{"formula": "low-density a-InGaZnO4 model with ρ = 4.75 g·cm⁻³", "case": "O vacancy (charge +1; the missing O was bonded to 1 In and 3 Zn; nearest metals In at 2.1 Å, Zn at 2.1 Å, Zn at 2.4 Å, Zn at 3.0 Å and Zn at 3.1 Å)", "xc": "LAK on r2SCAN geometries", "remark": "not checked against measurements; a learned potential made the glass; it may ionize in a larger cell; this form is never the stable one in HSE06", "rms EPR linewidth ΔB_rms (whole pattern, In, Ga and H hyperfine structure) [mT]": 501.4, "rms width of the whole ESR spectrum from In, Ga and H hyperfine coupling with the dominant nucleus omitted [mT]": 31.9, "normalized participation ratio of the spin density (~170-atom cell)": 0.046}